Simulation summary

Crystal & Space group & Case & Method & Remark & Result \\
\hline
Ta$_{4}$CN & I$\bar{4}$m2, no. 119 & - & HSE06 & - & near-Fermi-level density of states (DOS, window half-width ≈ 0.2 eV) 0.610 states/eV per atom \\
ordered Al$_{0.5}$Ga$_{0.5}$O & Imm2, no. 44 & - & AFQMC & - & energy of cohesion 5.209 eV/atom \\
RbAu$_{2}$PTe$_{4}$ & I222, no. 23 & - & PBEsol & without LO-TO splitting & highest Γ-point phonon frequency 344 cm-1 \\
F3 Li2 Rb1 & I4/mmm, tetragonal & - & PBEsol & - & electron effective mass 0.56 m₀ \\
TaCu$_{2}$Zn$_{3}$ & P4/mmm, no. 123 & - & vdW-DF2 & - & lowest optical phonon frequency at Γ (imaginary shown as negative) 72.40 cm-1 \\
LaPd$_{2}$Al & P6$_{3}$/mmc, no. 194 & - & AM05 & - & average volume per atom 20 Å³/atom \\
MgTaPt$_{2}$ & P4/mmm, no. 123 & - & PET-MAD-S 1.6 (machine-learned potential) & - & lowest optical phonon frequency at Γ (imaginary shown as negative) 83.90 cm-1 \\
Ga2AlP2As & Cm & +0.8% uniaxial strain along [100] & GFN1-xTB (tight binding) & - & average volume per atom 22 Å³/atom \\